Computed values

- monoclinic La4IrSeS2 (P2/m, No. 10): GGA-PBEsol density of states within about 0.2 eV of the Fermi energy 0.735 states/eV per atom
- cubic Pt7Pb (Fm-3m, No. 225), on the lattice of Pt7Ge: SCAN density of states within about 0.2 eV of the Fermi energy 0.958 states/eV per atom
- CaRuC (P4/nmm), at 6 GPa: AM05 density of states within about 0.2 eV of the Fermi energy 0.531 states/eV per atom
- hexagonal MgZr8 (P6/mmm, No. 191): r²SCAN density of states within about 0.2 eV of the Fermi energy 0.838 states/eV per atom
- trigonal Fe3Co5Pd2 (P3m1, No. 156): r²SCAN density of states within about 0.2 eV of the Fermi energy 0.870 states/eV per atom, spin polarization ratio near the Fermi energy -69.61 %, largest on-site spin moment 2.956 μ_B
- trigonal Mn2Fe3Al4 (P-3m1, No. 164), at 12 GPa: rVV10 density of states within about 0.2 eV of the Fermi energy 0.816 states/eV per atom, spin polarization ratio near the Fermi energy -25.69 %, largest on-site spin moment 1.636 μ_B
- hexagonal Zr2SiC (P63/mmc, No. 194): r²SCAN density of states within about 0.2 eV of the Fermi energy 0.358 states/eV per atom, arithmetic mean of the Voigt and Reuss shear moduli 100.6 GPa, polycrystalline Young's modulus (Hill) 249.0 GPa, elastic stiffness coefficient c11 272.6 GPa, elastic stiffness coefficient c12 83.10 GPa, elastic stiffness coefficient c13 107.3 GPa
- tetragonal Ti2Rh (I4/mmm, No. 139), -3% uniaxial strain along [001]: revTPSS density of states within about 0.2 eV of the Fermi energy 0.508 states/eV per atom, mean carrier speed at the Fermi energy 3.871 10⁵ m/s
- Rh3IrAl4 (P4/mmm), at 5 GPa: r²SCAN density of states within about 0.2 eV of the Fermi energy 0.251 states/eV per atom
- hexagonal Hf2AlO (P63/mmc, No. 194): LDA density of states within about 0.2 eV of the Fermi energy 0.541 states/eV per atom
- VTiCN (R3m): GGA-PBEsol density of states within about 0.2 eV of the Fermi energy 0.410 states/eV per atom, mean carrier speed at the Fermi energy 4.390 10⁵ m/s
- tetragonal Sc2CdGa2 (P4/mbm, No. 127): SCAN density of states within about 0.2 eV of the Fermi energy 0.603 states/eV per atom